CaRuO₃ [Pm3̄m] (lattice fixed to that of SrRuO₃) was studied in GGA-PBEsol, where its electronic DOS g(EF) equals 0.466 states/eV per atom, its degree of spin polarisation around EF equals 2.65 % and its maximum atom-resolved spin moment equals 0.987 μB.
Within r²SCAN, YNb [R-3m] is found to have an electronic DOS g(EF) of 1.174 states/eV per atom, a mean magnitude of the group velocity on the Fermi surface of 4.759 10⁵ m/s and an E − E(P6̄m2) of 15.22 meV/atom.